With PBEsol, we obtain for the (111) surface plane of Sm₂O₃ [Ia3̄] (remark: 4f levels left out) an E_vac − E_VBM of 5.31 eV.